NbV5In2 (#115) by r2SCAN → density 7.24 g cm⁻³, energy relative to competing phases 119 meV/atom, E_coh 4.30 eV atom⁻¹, total density of states (TDOS) at EF 0.83 per eV per atom
La2MnTiO6 (#14) by r2SCAN+U → density 6.19 g cm⁻³, energy relative to competing phases -24 meV/atom
Ta7C (C2/m) by r2SCAN → density 16.05 g cm⁻³, energy relative to competing phases 45 meV/atom, E_coh 8.14 eV atom⁻¹, total density of states (TDOS) at EF 0.85 per eV per atom
MnCoAsF (#6) by r2SCAN+rVV10 → density 6.78 g cm⁻³, energy relative to competing phases 87 meV/atom, E_coh 4.29 eV atom⁻¹, total density of states (TDOS) at EF 0.22 per eV per atom